Calculated properties

Calculations on the band of the symmetric Si-H stretch of SiH3 bonded to Ge (one mode per cell) at the reacting site after the step Si2H6(g) → SiH3* + SiH3* (at the two atoms of one dimer (bare Si and bare Ge)) on H/Si(001)-(2×1) (fully covered apart from the reacting sites) (2.4 nm² surface cell) with rev-vdW-DF2 (remark: the product may have lower forms) yield a mean internuclear distance r of the bonds taking part in the stretch of 1.496 Å.
Calculations on the band of the O-H stretch of hydrogen-bonded OH bonded to Si (the higher in wavenumber of 2 such; one mode per cell) at the reacting site before the step O-Hf(C5H5)(NMe2)2* → O-HfH(C5H5)(NMe2)* + MeN=CH2 (earlier: HfCp(NMe2)3 binds at O-H and loses NMe2 as HNMe2) on alpha-cristobalite SiO₂ (101) surface carrying 4.9 × 10¹⁴ single silanols/cm² (1.6 nm² surface cell) with rev-vdW-DF2 yield a mean internuclear distance r of the bonds taking part in the stretch of 0.991 Å.